Cl12K4ScTa (R-3m)
functional: DFT-r2SCAN
theoretical VBM–CBM gap: 1.93 eV